Calculated properties

r²SCAN with HSE06 band edges run on Ag2Cd3P10 (space group R3m), C on P's site, site 3a at 0 0 0.53, in the growth that favours it most finished: formation energy in the +1 charge state with the Fermi level at the valence band maximum = 2.46 eV, formation energy in the 0 charge state with the Fermi level at the valence band maximum = 2.40 eV, formation energy in the -1 charge state with the Fermi level at the valence band maximum = 2.59 eV
DFT-r2SCAN run on Fe6AlSi (space group P4/mmm), (001) surface, ending in 2 Fe over FeSi finished: electron work function = 4.74 eV